Simulation summary

Formula & Case & Theory & Remark & Isotropic HFCC (14N) of the atom with the largest spin population, charge state +5 [MHz] \\
\hline
near-interface O vacancy with 2 N substituted for 2 O beside it, for amorphous Al$_2$O$_3$ on amorphous InGaZnO$_4$ & z = 6.4 Å into amorphous InGaZnO$_4$, with z = 0 at interface 1 & HSE06 & one site in one model; this method missed its lab check & 18.3 \\